Simulation summary

formula & space group & method & remark & E_f [eV atom⁻¹] & experiment \\
\hline
B6P5Sb & Cm & r2SCAN meta-GGA & doubtful: it includes the strain energy of another functional's geometry & -0.26 & - \\
Cd4SnS5 & R-3m & vdW-DF-C09 & - & -0.72 & - \\
chalcopyrite silver gallium ditelluride & - & TM & - & -0.18 & formation enthalpy -119.6 kJ/mol (298 K, EMF) \\
CaMgZn2Se4 & Imm2 & DFT (PBEsol) & - & -0.98 & - \\